DFT results

compound; space group; system; method; result
HfMn4Nb(21-30) surface; P63mc, hexagonal; -; DFT-PBEsol; E_vac − EF 4.14 eV
Co7Zn; Fm-3m, cubic; -; DFT (r2SCAN); E_form 0.05 eV/atom
Ga3SbSeS2; Cm; -; r²SCAN+rVV10; E_form -0.55 eV/atom
P2RuZr; C2/m, monoclinic; -; r²SCAN+rVV10; net spin moment 0.00 μB per atom
Tl6Ba6Hf4IrTa7O36; P-3m1; -; DFT (r2SCAN); E_form -2.88 eV/atom
BiCu3SnS4; Cm; -; r²SCAN+rVV10; average volume per atom 20.8 A^3/atom
Be4BC2; R-3m; -; DFT (r2SCAN); net spin moment 0.00 μB per atom
Se4Zr; P21/m, monoclinic; -; r²SCAN+rVV10; "ρ 5.34 g/cm^3; energy relative to competing phases 31 meV per atom; atomization energy per atom 4.32 eV/atom"
LaPt4Tl; P63mc, hexagonal; -; DFT (r2SCAN); net spin moment 0.00 μB per atom
As4BaLaV4; P4/mmm, tetragonal; double counting: fixed, bands: pbesol, kelvin: 600; PBEsol+DMFT at 600 K with a fixed double counting; magnetic-ion character at the poorer band edge in DMFT, set to 0 if gapless or if a wide band determines the gap 0.00 %
Cs3O8Sb3; C2, monoclinic; spin polarization neglected; DFT (r2SCAN); E_form -1.52 eV/atom
Ni4SiSr; P21/m, monoclinic; -; DFT (r2SCAN); average volume per atom 15.6 A^3/atom